DFT results

Task: estimate the TASK result for a vacancy on the C sublattice near the nitrided SiO2/4H-SiC interface on the polar faces (1.3 Å into the 4H-SiC from interface 1, the Si face, (0001), of 4H-SiC against nitrided SiO2, at a site bonded to 4 Si) (remark: one site in one model; the same calculation in HSE06 missed its lab check).
Answer: effective correlation energy U_eff at charge state -1 0.02 eV